crystal & symmetry & functional & average electron effective mass [mₑ] \\
\hline
monoclinic Ge₂N₈Si₃Sn & No. 6 & PBEsol & 0.37 \\